Calculated properties

When an O atom (bonded to 3 In and 1 Zn at 2.09 to 2.32 Å) in amorphous InZnO_x (In/Zn = 5/1) (defect-free quenched configuration #5) is calculated with LAK on r²SCAN geometries (remark: such values missed their lab check; a learned potential made the glass), the ¹⁷O quadrupole coupling constant (C_Q) is 1.42 MHz.